Task: estimate the DFT-r2SCAN result for the N_i defect in IGZO (P2/m) (Ga and Zn ordered in rows, charge +3, C1 symmetry, atom: the defect's N, with 2 O and 1 In as neighbours) (remark: further local modes may be missing).
Answer: highest local vibrational mode (LVM) frequency with only this atom allowed to move 1061 cm-1, ν̃_E (intermediate-stiffness axis, all other atoms fixed) 988 cm-1 and Einstein wavenumber along the softest principal axis (all other atoms fixed) 406 cm-1

Q: What does r²SCAN+rVV10//rev-vdW-DF2 give for the bond-breaking step NH3* → NH2* + hydrogen adatom on rhodium (111) with a preadsorbed NH density of 7.9 nm⁻² (1.01 nm² cell) (remark: not checked against measurements; the layer rearranges into a higher form than its reference, and a lower one may exist; the slab's lower magnetic state isn't used)?
A: The ΔEr (each adsorbed species calculated separately) is 0.57 eV.

Q: What does r²SCAN+rVV10//rev-vdW-DF2 give for AlH(CH3)I(a) → AlHI(a) + CH3(a), θ-CuAl2(001), Al termination (remark: this method puts whole depositions too far uphill)?
A: The ΔEr (each adsorbed species calculated separately) is 0.36 eV.

Q: What does TASK on r²SCAN+rVV10 geometries give for a shorted capacitor of wurtzite Al0.67Sc0.33N (0001) between W(110) electrodes (6 cation planes thick, ordered alloy with zigzag chains of the rarer cation, bcc W strained to fit the film, abrupt single-domain model) (remark: not checked against measurements; the film is so thin that its interfaces distort its middle)?
A: The electric field across the film thickness (negative when opposing the polarisation) is 5.3 MV/cm.